Calculated properties

InAl3As2Sb2 in Cm, #8
functional: DFT-PBEsol
formation energy: -0.2 eV per atom

GaBiO4 in Cmmm, #65
functional: DFT-HSE06
formation energy: -1.2 eV per atom

ordered Sn0.2Si0.8C in I-4, #82
functional: DFT (LDA)
remark: doubtful: it includes the strain energy of another functional's geometry
formation energy: 0.0 eV per atom

AlB3N3As in R3m
functional: DFT-HSE06
formation energy: -0.5 eV per atom

AlInO2Cl2 in Pmm2
functional: RPA@r2SCAN
formation energy: -2.1 eV per atom

NbIrGe in P-6m2, #187
functional: MACE-MPA-0 (machine-learned potential)
formation energy: -0.5 eV per atom

Cs4Zn4AsP3 in Imm2, #44
functional: DFT-r2SCAN
formation energy: -0.5 eV per atom

ordered HgS0.8Se0.2 in I4/mmm, #139
functional: DFT-r2SCAN
formation energy: -0.1 eV per atom

NaMgBi in F-43m, #216
functional: DFT-r2SCAN
formation energy: -0.5 eV per atom

CaPdTe in I41md, #109
functional: PET-OMAD-S (machine-learned potential)
formation energy: -1.0 eV per atom

Ta3MoAl2C2 in P3m1
functional: DFT-HSE06
remark: doubtful: it includes the strain energy of another functional's geometry
formation energy: -0.5 eV per atom

Sr4ZnAu in P4/mmm
functional: WC
formation energy: -0.1 eV per atom

AlAsO4 in I41/amd
functional: SevenNet-0 (machine-learned potential)
formation energy: -1.8 eV per atom
observed: AlAsO4 (P3121): formation enthalpy = -1431.1 kJ/mol (298.15 K)

Au3Cd in Pm-3m, #221
functional: DFT-PBEsol
formation energy: -0.1 eV per atom

CsAgO2 in C2/c, #15
functional: SevenNet-l3i5+D3(BJ) (machine-learned potential)
formation energy: -0.7 eV per atom

TaSb2 in P4/nmm, #129
functional: DFT-HSE06
remark: doubtful: it includes the strain energy of another functional's geometry
formation energy: 0.1 eV per atom

ZnAl2SnN4 in I-4, #82
functional: DFT-HSE06
formation energy: -0.7 eV per atom

Zn3WN4 in I-42m
functional: DFT-PBEsol
formation energy: -0.3 eV per atom

MgInAlS4 in I-4
functional: DFT-PBEsol
formation energy: -1.0 eV per atom

NaBiHf2O6 in Imm2, #44
functional: MS2
remark: doubtful: it includes the strain energy of another functional's geometry
formation energy: -2.8 eV per atom

BaRu2Cd in R-3m, #166
functional: DFT-PBEsol
formation energy: 0.4 eV per atom

ZrTaNb2Ge2 in P4mm, #99
functional: PET-OMat-S (machine-learned potential)
formation energy: -0.5 eV per atom

Ag5AuO4 in C2/m, #12
functional: DFT-r2SCAN
formation energy: 0.0 eV per atom

Cs2CaMgAs2 in P-4m2, #115
functional: DFT-PBEsol
formation energy: -0.8 eV per atom

BaCdCu2P2 in P-3m1, #164
functional: DFT-PBEsol
formation energy: -0.4 eV per atom

LaRu2Si2N in I4/mmm, #139
functional: r2SCAN-L
formation energy: -1.0 eV per atom

SrZn2AlSi in I4mm
functional: LAK
remark: doubtful: it includes the strain energy of another functional's geometry
formation energy: -0.3 eV per atom

Zr3In in P63/mmc, #194
functional: r2SCAN+SOC
formation energy: -0.3 eV per atom

ordered FeSn0.5Si1.5 in I4mm, #107
functional: PET-OMat-S (machine-learned potential)
formation energy: -0.2 eV per atom

Sr2Pt2Sn in Immm, #71
functional: PET-OMat-S (machine-learned potential)
formation energy: -0.9 eV per atom

K2InCl5 in C2, #5
functional: r2SCAN+D4
formation energy: -1.9 eV per atom

fluorite-type SrCl2
functional: DFT (LDA)
remark: doubtful: it includes the strain energy of another functional's geometry
formation energy: -2.7 eV per atom
observed: formation enthalpy = -829 kJ/mol (298 K)